Calculated properties

Crystal; Symmetry; Case; Method; Remark; E_surf [J m-2]
In₂Ga₃Sb₅(100) surface; I4̄m2; 6.7 Å film; DFT (r2SCAN); -; 0.53
delta-Pd2Al3; P-3m1; (11-20) surface, 8.4 Å film; DFT (LDA); doubtful: it includes the strain energy of another functional's geometry; 1.60
MnPd3Al4; P4/mmm; (110) surface, 10.5 Å film; MACE-MPA-0 (machine-learned potential); -; 1.25
Hf₃Ir₃GaGe₂(101̄0) surface; P6̄2m; 11.3 Å film; DFT (r2SCAN); -; 2.58